Computed values

Within LDA (VWN), IrLaO6Sb in P312 (ε_biax = -1.5% in the (0001) plane) is found to have a net magnetic moment of 0.1 μB/atom.